Q: What does DFT-r2SCAN give for monoclinic Sr₄MgIn (C2/c)?
A: The field gradient Vzz (In) is 9.94 ×10²¹ V/m², the field gradient's asymmetry (In) is 0.55, the quadrupole coupling size (In) is 185 MHz and the highest NQR line (In) is 30.1 MHz.

Task: estimate the DFT-r2SCAN result for monoclinic CaRuO₄F (C2/m).
Answer: field gradient Vzz (Ca) -2.39 ×10²¹ V/m², field gradient's asymmetry (Ca) 0.49, quadrupole coupling size (Ca) 2.36 MHz, highest NQR line (Ca) 0.493 MHz, field gradient Vzz (Ru) -14.3 ×10²¹ V/m² and field gradient's asymmetry (Ru) 0.12

Task: estimate the r²SCAN+rVV10 result for Ag2TaSe4 (P-42m).
Answer: field gradient Vzz (Ag) -4.70 ×10²¹ V/m², field gradient's asymmetry (Ag) 0.27, field gradient Vzz (Ta) -4.96 ×10²¹ V/m², field gradient's asymmetry (Ta) 0.00, quadrupole coupling size (Ta) 380 MHz and highest NQR line (Ta) 81.4 MHz

Task: estimate the DFT-r2SCAN result for monoclinic Ba₄Bi₃SbO₁₂ (C2/m).
Answer: field gradient Vzz (Sb) -1.16 ×10²¹ V/m², field gradient's asymmetry (Sb) 0.08, quadrupole coupling size (Sb) 15.2 MHz and highest NQR line (Sb) 4.56 MHz

Task: estimate the DFT-r2SCAN result for MnNi2P (Pnma).
Answer: field gradient Vzz (Mn) 1.47 ×10²¹ V/m², field gradient's asymmetry (Mn) 0.49, quadrupole coupling size (Mn) 11.7 MHz, highest NQR line (Mn) 3.36 MHz, field gradient Vzz (Ni) -3.65 ×10²¹ V/m² and field gradient's asymmetry (Ni) 0.32

Task: estimate the DFT-r2SCAN result for orthorhombic YScPtGa (Amm2).
Answer: field gradient Vzz (Ga) 6.90 ×10²¹ V/m², field gradient's asymmetry (Ga) 0.14, quadrupole coupling size (Ga) 28.5 MHz and highest NQR line (Ga) 14.3 MHz

Task: estimate the DFT-r2SCAN result for Ti2Ni4GaAl (P4/mmm).
Answer: field gradient Vzz (Ni) 0.03 ×10²¹ V/m², field gradient Vzz (Ga) 0.18 ×10²¹ V/m², field gradient's asymmetry (Ga) 0.00, quadrupole coupling size (Ga) 0.738 MHz, highest NQR line (Ga) 0.369 MHz and field gradient Vzz (Al) -0.05 ×10²¹ V/m²

Task: estimate the r²SCAN+rVV10 result for monoclinic C₁₆H₁₂BrN (C2).
Answer: field gradient Vzz (N) -7.57 ×10²¹ V/m², field gradient's asymmetry (N) 0.23, quadrupole coupling size (N) 3.74 MHz, highest NQR line (N) 3.02 MHz, field gradient Vzz (Br) 74.2 ×10²¹ V/m² and field gradient's asymmetry (Br) 0.06

Q: What does DFT-r2SCAN give for tetragonal RuPd₄Al₅ (P4/mmm)?
A: The field gradient Vzz (Ru) is 4.03 ×10²¹ V/m², the field gradient's asymmetry (Ru) is 0.00, the quadrupole coupling size (Ru) is 44.8 MHz and the highest NQR line (Ru) is 13.4 MHz.

Task: estimate the DFT-r2SCAN result for Y5P4Te (Immm).
Answer: field gradient Vzz (Te) -7.48 ×10²¹ V/m² and field gradient's asymmetry (Te) 0.40

Q: What does DFT-r2SCAN give for Ce3Y2ThS6 (C2/m)?
A: The field gradient Vzz (Y) is -0.65 ×10²¹ V/m², the field gradient's asymmetry (Y) is 0.60, the field gradient Vzz (Th) is 5.65 ×10²¹ V/m², the field gradient's asymmetry (Th) is 0.55, the quadrupole coupling size (Th) is 425 MHz and the highest NQR line (Th) is 121 MHz.

Q: What does DFT-r2SCAN give for hexagonal BaPd₆Sn₄ (P6̄m2)?
A: The field gradient Vzz (Ba) is -1.72 ×10²¹ V/m², the field gradient's asymmetry (Ba) is 0.00, the quadrupole coupling size (Ba) is 9.82 MHz and the highest NQR line (Ba) is 4.91 MHz.